Computed values

* Ag3In2Sn2 in I4mm, -1% biaxial strain in the (001) plane: DFT (LDA) density of states N(E) averaged over approximately E$_{F}$ ± 0.2 eV 0.310 states/eV per atom